* AsSbSeTe2, two-dimensional (2D) nanosheet, under an in-plane biaxial strain of +3%: DFT (PBEsol) E_vac − E_VBM 5.15 eV